DFT results

* CuSnO2 in P4mm: r²SCAN+D3(BJ) a-axis lattice constant 3.788 Å, c-axis length 4.423 Å, density ρ 5.606 g/cm^3, average nearest-neighbour interatomic distance 2.003 Å, mean layer spacing 4.423 Å
* Pd2TiTe4Se2 in P3m1, #156: PBE+D3(BJ) a-axis lattice constant 3.848 Å, c-axis length 16.14 Å
* Al3NAs2 in I-4m2, O substituting for As, 1 in 10: GGA-PBE a-axis lattice constant 3.601 Å, c-axis length 16.20 Å, mean distance between the dopant and its 4 nearest neighbours 2.212 Å, change in average atomic volume -3.632 %
* marcasite-type FeSe2 in Pnnm, Co substituting for Fe, 1 in 8: GGA-PBEsol a-axis lattice constant 4.744 Å, cell parameter along the b axis 5.698 Å, c-axis length 3.554 Å, mean distance between the dopant and its 6 nearest neighbours 2.360 Å, change in average atomic volume 0.542 %
* stishovite (SiO2), nitrogen dopant on an oxygen site, 1 in 16: r²SCAN a-axis lattice constant 4.194 Å, c-axis length 2.683 Å, mean distance between the dopant and its 3 nearest neighbours 1.808 Å, change in average atomic volume 0.907 %
* beta-Nb2N in P-31m: GGA-PBE a-axis lattice constant 5.307 Å, c-axis length 4.994 Å, density ρ 8.172 g/cm^3, average nearest-neighbour interatomic distance 2.164 Å, average distance from Nb to its 3 nearest neighbors 2.167 Å; vs experimental value: a = 5.267, c = 4.988 Å (β); Nb2N (phase not stated): density = 8.08 g/cm³
* ordered Hf0.6Zr0.4S1.8Se0.2 in Cm, #8: r²SCAN+D3(BJ) a-axis lattice constant 31.67 Å, cell parameter along the b axis 3.659 Å, c-axis length 5.912 Å, density ρ 5.262 g/cm^3, average nearest-neighbour interatomic distance 2.551 Å, lattice angle β of the conventional cell 90.09 °
* Ga4SeS3 in P3m1, C substituting for Ga (site 2 of 4), 1 in 16: PBE+D3(BJ) a-axis lattice constant 3.633 Å, c-axis length 15.38 Å, mean distance between the dopant and its 4 nearest neighbours 1.977 Å, change in average atomic volume -2.432 %
* Ge2Si9C in P3m1, #156: GGA-PBEsol a-axis lattice constant 3.761 Å, c-axis length 18.53 Å
* AlCo, film with its surfaces parallel to the (110) planes, about 8 Å thick: GGA-PBEsol a-axis lattice constant 2.830 Å, cell parameter along the b axis 4.002 Å, average nearest-neighbour interatomic distance 2.412 Å, thickness excluding van der Waals radii 6.174 Å
* ordered LiTa0.5Nb0.5O3 in R3, #146, hafnium dopant on a niobium site, 1 in 4: GGA-PBEsol a-axis lattice constant 5.151 Å, c-axis length 13.86 Å, mean distance between the dopant and its 6 nearest neighbours 2.059 Å, change in average atomic volume 1.041 %
* Li2ZrF6 in P-31m: GGA-PBEsol a-axis lattice constant 4.967 Å, c-axis length 4.637 Å, density ρ 3.672 g/cm^3, average nearest-neighbour interatomic distance 2.014 Å, minimum nearest-neighbour distance 2.013 Å; vs experimental value: a = 4.98, c = 4.66 Å
* CoAuSi2 in Pmn21: GGA-PBE a-axis lattice constant 3.511 Å, cell parameter along the b axis 5.483 Å, c-axis length 5.945 Å, density ρ 9.056 g/cm^3, average nearest-neighbour interatomic distance 2.355 Å, minimum nearest-neighbour distance 2.323 Å
* Pb3SnS4 in Cmmm: GGA-PBEsol a-axis lattice constant 8.295 Å, cell parameter along the b axis 11.73 Å, c-axis length 4.146 Å, density ρ 7.150 g/cm^3, average nearest-neighbour interatomic distance 2.915 Å, average distance from Pb to its 6 nearest neighbors 2.944 Å
* YScGaN3 in P3m1, Pb substituting for Sc, 1 in 4: GGA-PBEsol a-axis lattice constant 3.264 Å, c-axis length 7.775 Å, mean distance between the dopant and its 6 nearest neighbours 2.375 Å, change in average atomic volume 3.229 %
* Ni2Co3Si10 in P-1, #2, iron dopant on a nickel site, 1 in 4: LDA a-axis lattice constant 3.740 Å, cell parameter along the b axis 6.474 Å, c-axis length 8.363 Å, mean distance between the dopant and its 8 nearest neighbours 2.275 Å, change in average atomic volume -0.074 %